{"compound": "Pd4Cu3H3", "space_group": "I4mm", "method": "r2SCAN+rVV10", "bulk elastic modulus [GPa]": 178}
{"compound": "SnPbSe4", "space_group": "P4122, #91", "method": "r²SCAN", "bulk elastic modulus [GPa]": 32}
{"compound": "Ag2V2Te3", "space_group": "P63/mmc", "method": "r²SCAN", "bulk elastic modulus [GPa]": 63}
{"compound": "WBe2SiN4", "space_group": "R3m, #160", "method": "r²SCAN", "bulk elastic modulus [GPa]": 256}
{"compound": "NbAlB4", "space_group": "P6/mmm", "method": "GGA-PBEsol", "bulk elastic modulus [GPa]": 232}
{"compound": "LaPdSi3", "space_group": "I4mm", "method": "r²SCAN", "bulk elastic modulus [GPa]": 112}
{"compound": "Ir6RuV", "space_group": "P4332, #212", "method": "r²SCAN", "bulk elastic modulus [GPa]": 354}
{"compound": "ZnHf2Zr3Ta2O16", "space_group": "P21", "method": "r²SCAN", "bulk elastic modulus [GPa]": 224}
{"compound": "Ru3Co2V2Ta2TiCaSb6", "space_group": "P3m1, #156", "method": "GGA-PBEsol", "bulk elastic modulus [GPa]": 126}
{"compound": "ZrIrIn", "space_group": "P-62m", "method": "r²SCAN", "bulk elastic modulus [GPa]": 161}
{"compound": "Pd2Co", "space_group": "Immm, #71", "method": "r²SCAN", "bulk elastic modulus [GPa]": 174}
{"compound": "InCsO2", "space_group": "Pnma, #62", "method": "r²SCAN", "bulk elastic modulus [GPa]": 47}